Computed values

LiZnAs (P4/nmm) / r2SCAN / net magnetization: 0.00 μ_B/atom
cubic BiK₃S₃ (P2₁3) / PBEsol / net magnetization: 0.00 μ_B/atom